{"compound": "monoclinic hafnia", "space_group": "P21/c", "system": "Y_Hf-In_Hf, q = -1, S = 1/2, approximately C1 symmetry", "method": "DD-PBE0 on HSE06 geometries", "remark": "this charge is never the stable one", "net spin on all the Hf atoms [electrons]": -0.03, "net spin on all the In atoms [electrons]": 0.00, "net spin on all the O atoms [electrons]": 1.03, "net spin on all the Y atoms [electrons]": 0.00}